{"formula": "amorphous InGaZnO₄ with 6.9 OH groups/nm²", "case": "Ga atom (in C2H7GaNO; bonded to O and N, and to 2 O of the surface) of the adsorbed product of the step O-Ga(NMe2)2* + H2O → O-Ga(NMe2)(OH)* + HNMe2 (earlier: Ga(NMe2)3 monomer binds at O-H and loses NMe2 as HNMe2), at a coverage of 0.86/nm²", "xc": "HSE06 ΔSCF on r²SCAN+rVV10 geometries", "remark": "its lab check passed, but had no case like this; one small patch, and a learned potential made the glass; the surface is metastable, as it has a lower form; its calibration, in a metal, may not carry over; the product may have lower forms", "E_B(Ga 2p3/2) (adsorbate-free surface E_vac = 0, calibrated to one experimental line) [eV]": 1122.57}
{"formula": "bare β-Ga2O3(010)", "case": "surface Ga atom (bonded to 3 O, and to I of the adsorbate; 0.1 Å below the adsorbate-free surface's top heavy atom; one of 2 alike) beside reacted SiH2I2 (split into SiH2 (on O) and 2 × I (on Ga)), coverage 0.73 per nm²", "xc": "r²SCAN ΔSCF on r²SCAN+rVV10 geometries", "remark": "its lab check passed, but had no case like this; the surface is metastable, as it has a lower form; its calibration, in a metal, may not carry over; other products may be lower", "E_B(Ga 2p3/2) (adsorbate-free surface E_vac = 0, calibrated to one experimental line) [eV]": 1123.54}
{"formula": "α-cristobalite SiO2(101) with 4.9 Cl per nm²", "case": "Ga atom (in C2H6Ga; bonded to 2 C, and to Cl of the surface) of reacted GaMe3 (split into C2H6ClGa (with Cl from the slab, with no bond to the surface) and CH3 (on Si)), coverage 0.61 per nm²", "xc": "PBEsol ΔSCF on r²SCAN+rVV10 geometries", "remark": "its lab check passed, but had no case like this; its calibration, in a metal, may not carry over; other products may be lower", "E_B(Ga 2p3/2) (adsorbate-free surface E_vac = 0, calibrated to one experimental line) [eV]": 1123.26}
{"formula": "bare GaN(101̄0) surface", "case": "surface Ga atom (bonded to 3 N, and to As of the adsorbate; 0.1 Å below the adsorbate-free surface's top heavy atom) beside intact adsorbed AsH3, at a coverage of 1.01/nm²", "xc": "PBEsol ΔSCF on r²SCAN+rVV10 geometries", "remark": "its lab check passed, but had no case like this; its calibration, in a metal, may not carry over", "E_B(Ga 2p3/2) (adsorbate-free surface E_vac = 0, calibrated to one experimental line) [eV]": 1121.89}
{"formula": "bare GaAs(110) surface", "case": "surface Ga atom (bonded to 3 As, and to O of the adsorbate; 0.5 Å below the adsorbate-free surface's top heavy atom; one of 2 alike) beside intact adsorbed Si(OEt)4, at a coverage of 0.74/nm²", "xc": "r²SCAN ΔSCF on r²SCAN+rVV10 geometries", "remark": "its lab check passed, but had no case like this; its calibration, in a metal, may not carry over", "E_B(Ga 2p3/2) (adsorbate-free surface E_vac = 0, calibrated to one experimental line) [eV]": 1122.10}
{"formula": "Cl/Si₀.₅Ge₀.₅(100)-(2×1) with two Cl per dimer, one on each atom", "case": "Ga atom (in C2H6Ga; bonded to 2 C, and to 2 Cl of the surface) of reacted GaMe3 (split into C2H6ClGa (with Cl from the slab, on Cl) and CH3 (on Ge)), at a coverage of 0.82/nm²", "xc": "r²SCAN ΔSCF on r²SCAN+rVV10 geometries", "remark": "its lab check passed, but had no case like this; one random arrangement of the alloy; its calibration, in a metal, may not carry over; other products may be lower", "E_B(Ga 2p3/2) (adsorbate-free surface E_vac = 0, calibrated to one experimental line) [eV]": 1123.00}
{"formula": "hydroxylated wurtzite ZnO(10-10), with 3.0 terminal OH, 3.0 bridging OH and 3.0 H2O per nm²", "case": "Ga atom (in C2H6Ga; bonded to 2 C, and to 2 O of the surface) of the adsorbed product of the step O-H* + GaMe3 → O-GaMe2* + CH4, coverage 0.75 per nm²", "xc": "r²SCAN ΔSCF on r²SCAN+rVV10 geometries", "remark": "its lab check passed, but had no case like this; its calibration, in a metal, may not carry over; the product may have lower forms", "E_B(Ga 2p3/2) (adsorbate-free surface E_vac = 0, calibrated to one experimental line) [eV]": 1121.75}
{"formula": "bare MgO(100)", "case": "Ga atom (bonded to 3 C, and to O of the surface) of intact adsorbed GaEt3, coverage 0.71 per nm²", "xc": "PBEsol ΔSCF on r²SCAN+rVV10 geometries", "remark": "its lab check passed, but had no case like this; its calibration, in a metal, may not carry over", "E_B(Ga 2p3/2) (adsorbate-free surface E_vac = 0, calibrated to one experimental line) [eV]": 1120.57}